Crystal	Symmetry	Case	Functional	Result
Zn3In2S6	P3m1	-	r²SCANh	ΔEf -0.84 eV/atom
wurtzite-derived Zn2PN3	-	on the r2SCAN structure	G0W0@HSE06	computed lowest direct bandgap 5.59 eV